DFT results

## In4CdAs4Se in R3m
HSE06 hybrid DFT results
computed smallest direct gap: 0.397 eV

## AlTa in P2_1/m
HSE06 hybrid DFT results
remark: doubtful: it includes the strain energy of another functional's geometry
heat of formation: -0.31 eV per atom
measured: AlTa (phase not stated): formation enthalpy = -19.2 kcal/mol (298 K)